First-principles data

Formula & Method & Remark & Result \\
\hline
amorphous As27Te36Se30S7 & r2SCAN+rVV10 & a learned potential made the glass & density (d) 4.874 g/cm³; modulus of elasticity in tension 17.9 GPa; mean coordination 2.36; mean bond length ⟨d⟩ 2.550 angstrom; formation energy E$_{f}$ 0.0357 eV per atom \\
amorphous Nb$_{0.57}$Ti$_{0.43}$O$_{2.29}$ & r2SCAN+rVV10 & a learned potential made the glass & density (d) 4.171 g/cm³; modulus of elasticity in tension 82.9 GPa; average cation coordination number 5.57; mean bond length ⟨d⟩ 1.947 angstrom; formation energy E$_{f}$ -3.01 eV per atom \\
amorphous Hf$_{0.8}$Si$_{0.11}$Al$_{0.09}$O$_{1.96}$ & r2SCAN+rVV10 & a learned potential made the glass & density (d) 8.415 g/cm³; modulus of elasticity in tension 153 GPa; average cation coordination number 6.03; mean bond length ⟨d⟩ 2.054 angstrom; formation energy E$_{f}$ -3.59 eV per atom \\
amorphous hafnium aluminum oxynitride (Al/(Hf+Al) = 0.23, N/(N+O) = 0.05) & r2SCAN+rVV10 & a learned potential made the glass & density (d) 8.510 g/cm³; modulus of elasticity in tension 163 GPa; average cation coordination number 5.96; mean bond length ⟨d⟩ 2.062 angstrom; formation energy E$_{f}$ -3.51 eV per atom \\
amorphous Se$_{0.36}$S$_{0.33}$Ge$_{0.31}$ & r2SCAN+rVV10 & a learned potential made the glass & density (d) 3.421 g/cm³; modulus of elasticity in tension 13.8 GPa; mean coordination 2.62; mean bond length ⟨d⟩ 2.305 angstrom; formation energy E$_{f}$ -0.226 eV per atom \\
amorphous Nb$_{0.63}$Ti$_{0.37}$O$_{2.31}$ & r2SCAN+rVV10 & a learned potential made the glass & density (d) 4.293 g/cm³; modulus of elasticity in tension 83.2 GPa; average cation coordination number 5.58; mean bond length ⟨d⟩ 1.947 angstrom; formation energy E$_{f}$ -2.99 eV per atom \\
amorphous Al$_{0.57}$Si$_{0.35}$Na$_{0.08}$O$_{1.59}$ & r2SCAN+rVV10 & a learned potential made the glass & density (d) 2.715 g/cm³; modulus of elasticity in tension 100 GPa; average cation coordination number 4.38; mean bond length ⟨d⟩ 1.824 angstrom; formation energy E$_{f}$ -3.06 eV per atom \\
amorphous Si$_{0.94}$Zr$_{0.06}$O$_{x}$ & r2SCAN+rVV10 & a learned potential made the glass & density (d) 2.342 g/cm³; modulus of elasticity in tension 65.3 GPa; average cation coordination number 4.05; mean bond length ⟨d⟩ 1.646 angstrom; formation energy E$_{f}$ -3.00 eV per atom \\
amorphous Al$_{0.38}$Ge$_{0.35}$Hf$_{0.27}$O$_{1.81}$ & r2SCAN+rVV10 & a learned potential made the glass & density (d) 5.378 g/cm³; modulus of elasticity in tension 110 GPa; average cation coordination number 5.05; mean bond length ⟨d⟩ 1.907 angstrom; formation energy E$_{f}$ -2.78 eV per atom \\
amorphous Co80Zr20 & r2SCAN & a learned potential made the glass & density (d) 8.307 g/cm³; mean bond length ⟨d⟩ 2.655 angstrom; formation energy E$_{f}$ -0.0304 eV per atom \\
amorphous silicon boron aluminum oxynitride (B/(Si+B+Al) = 0.27, Al/(Si+B+Al) = 0.26, N/(N+O) = 0.16) & r2SCAN+rVV10 & a learned potential made the glass & density (d) 2.375 g/cm³; modulus of elasticity in tension 79.6 GPa; average cation coordination number 3.77; mean bond length ⟨d⟩ 1.636 angstrom; formation energy E$_{f}$ -2.54 eV per atom \\
W$_{0.74}$B$_{0.26}$ glass & r2SCAN & a learned potential made the glass & density (d) 16.87 g/cm³; mean coordination 11.9; mean bond length ⟨d⟩ 2.694 angstrom; formation energy E$_{f}$ 0.150 eV per atom \\
amorphous Zr$_{0.36}$Ti$_{0.27}$Hf$_{0.22}$La$_{0.15}$O$_{1.93}$ & r2SCAN+rVV10 & a learned potential made the glass & density (d) 6.029 g/cm³; modulus of elasticity in tension 115 GPa; average cation coordination number 6.29; mean bond length ⟨d⟩ 2.140 angstrom; formation energy E$_{f}$ -3.61 eV per atom \\
Co$_{0.77}$B$_{0.12}$P$_{0.11}$ glass & r2SCAN & a learned potential made the glass & density (d) 8.145 g/cm³; mean coordination 11.9; mean bond length ⟨d⟩ 2.426 angstrom; formation energy E$_{f}$ -0.0438 eV per atom \\
amorphous Te$_{0.5}$Se$_{0.35}$Ge$_{0.15}$ & r2SCAN+rVV10 & a learned potential made the glass & density (d) 5.007 g/cm³; modulus of elasticity in tension 16.3 GPa; mean coordination 2.38; mean bond length ⟨d⟩ 2.574 angstrom; formation energy E$_{f}$ -0.0243 eV per atom \\
amorphous Ge$_{0.5}$Se$_{0.44}$Sb$_{0.06}$ & r2SCAN+rVV10 & a learned potential made the glass & density (d) 4.942 g/cm³; modulus of elasticity in tension 35.1 GPa; mean coordination 3.07; mean bond length ⟨d⟩ 2.509 angstrom; formation energy E$_{f}$ -0.0778 eV per atom \\